Calculated properties

tetragonal Zr2TaPd intermetallic [P4/mmm] by r²SCAN -> number of electrons in occupied 4d states per Zr atom 3.0, centroid of the occupied Zr 4d PDOS (EF = 0) -1.95 eV, number of electrons in occupied 5d states per Ta atom 4.0, centroid of the occupied Ta 5d PDOS (EF = 0) -1.56 eV, number of electrons in occupied 4d states per Pd atom 9.2, centroid of the occupied Pd 4d PDOS (EF = 0) -3.81 eV
rhombohedral IrTe2Cl [R3m] by r2SCAN+rVV10 -> number of electrons in occupied 3p states per Cl atom 5.4, Cl 3p-band center vs. VBM (occupied states) -3.47 eV
rhombohedral radium uranium sulfide Ra4US6 [R-3c] by r2SCAN+rVV10 -> number of electrons in occupied 6d states per U atom 2.5, number of electrons in occupied 5f states per U atom 2.9, U 5f-band center vs. VBM (occupied states) -0.89 eV, number of electrons in occupied 3p states per S atom 5.1, S 3p-band center vs. VBM (occupied states) -2.61 eV
orthorhombic potassium vanadyl phosphate [P2_12_12_1] by r2SCAN+U -> number of electrons in occupied 2p states per O atom 4.9, O 2p-band center vs. VBM (occupied states) -3.96 eV
monoclinic RuS3O9 [Cc] by r²SCAN -> number of electrons in occupied 4d states per Ru atom 6.4, Ru 4d-band center vs. VBM (occupied states) -1.80 eV, number of electrons in occupied 3p states per S atom 1.6, S 3p-band center vs. VBM (occupied states) -6.85 eV, number of electrons in occupied 2p states per O atom 4.7, O 2p-band center vs. VBM (occupied states) -4.73 eV
tetragonal ScMgAg2 intermetallic [P4/mmm] by r²SCAN -> number of electrons in occupied 3d states per Sc atom 1.9, centroid of the occupied Sc 3d PDOS (EF = 0) -1.81 eV, number of electrons in occupied 4d states per Ag atom 9.8, centroid of the occupied Ag 4d PDOS (EF = 0) -5.35 eV
orthorhombic SrAgIn intermetallic [Pnma] by r²SCAN -> number of electrons in occupied 4d states per Ag atom 9.8, centroid of the occupied Ag 4d PDOS (EF = 0) -5.09 eV, number of electrons in occupied 5s states per In atom 1.5, centroid of the occupied In 5s PDOS (EF = 0) -5.43 eV, number of electrons in occupied 5p states per In atom 2.8, centroid of the occupied In 5p PDOS (EF = 0) -1.87 eV
SrSiS3 [P21/c] by r2SCAN+rVV10 -> number of electrons in occupied 3p states per Si atom 2.2, number of electrons in occupied 3p states per S atom 4.9, S 3p-band center vs. VBM (occupied states) -1.90 eV
LaPd4Sb [Cmmm] by r²SCAN -> number of electrons in occupied 5d states per La atom 1.9, centroid of the occupied La 5d PDOS (EF = 0) -2.92 eV, number of electrons in occupied 4f states per La atom 0.2, centroid of the occupied La 4f PDOS (EF = 0) -2.38 eV, number of electrons in occupied 4d states per Pd atom 9.3, centroid of the occupied Pd 4d PDOS (EF = 0) -3.10 eV
monoclinic Ni3OF5 [P2/m] by r2SCAN+U -> number of electrons in occupied 3d states per Ni atom 8.1, Ni 3d-band center vs. VBM (occupied states) -2.53 eV, number of electrons in occupied 2p states per O atom 4.8, O 2p-band center vs. VBM (occupied states) -3.16 eV, number of electrons in occupied 2p states per F atom 5.7, F 2p-band center vs. VBM (occupied states) -3.92 eV
Ta5Ga2Sn [Fmmm] by r²SCAN -> number of electrons in occupied 5d states per Ta atom 4.1, centroid of the occupied Ta 5d PDOS (EF = 0) -2.22 eV, number of electrons in occupied 4s states per Ga atom 1.0, centroid of the occupied Ga 4s PDOS (EF = 0) -7.46 eV, number of electrons in occupied 4p states per Ga atom 2.4, centroid of the occupied Ga 4p PDOS (EF = 0) -3.35 eV
cubic LaAuInGa intermetallic [F-43m] by r²SCAN -> number of electrons in occupied 5s states per In atom 1.1, centroid of the occupied In 5s PDOS (EF = 0) -5.61 eV, number of electrons in occupied 5p states per In atom 2.0, centroid of the occupied In 5p PDOS (EF = 0) -3.00 eV, number of electrons in occupied 4s states per Ga atom 1.3, centroid of the occupied Ga 4s PDOS (EF = 0) -5.81 eV
orthorhombic yttrium scandium silicide Y2ScSi2 [Immm] by r²SCAN -> number of electrons in occupied 4d states per Y atom 2.1, centroid of the occupied Y 4d PDOS (EF = 0) -1.95 eV, number of electrons in occupied 3d states per Sc atom 1.8, centroid of the occupied Sc 3d PDOS (EF = 0) -1.77 eV, number of electrons in occupied 3p states per Si atom 3.2, centroid of the occupied Si 3p PDOS (EF = 0) -2.68 eV
cubic Au2HfAl intermetallic [Fm-3m] by r²SCAN -> number of electrons in occupied 5d states per Au atom 9.5, centroid of the occupied Au 5d PDOS (EF = 0) -5.87 eV, number of electrons in occupied 5d states per Hf atom 3.2, centroid of the occupied Hf 5d PDOS (EF = 0) -3.55 eV, number of electrons in occupied 3p states per Al atom 2.6, centroid of the occupied Al 3p PDOS (EF = 0) -4.14 eV
trigonal Cs3KTe2O6 [P-3m1] by r2SCAN+rVV10 -> number of electrons in occupied 5p states per Te atom 2.1, Te 5p-band center vs. VBM (occupied states) -3.39 eV, number of electrons in occupied 2p states per O atom 5.1, O 2p-band center vs. VBM (occupied states) -1.46 eV
monoclinic yttrium gallium silicide Y2Ga3Si2 [C2/m] by r²SCAN -> number of electrons in occupied 4d states per Y atom 2.3, centroid of the occupied Y 4d PDOS (EF = 0) -2.59 eV, number of electrons in occupied 4s states per Ga atom 1.1, centroid of the occupied Ga 4s PDOS (EF = 0) -6.16 eV, number of electrons in occupied 4p states per Ga atom 2.0, centroid of the occupied Ga 4p PDOS (EF = 0) -3.63 eV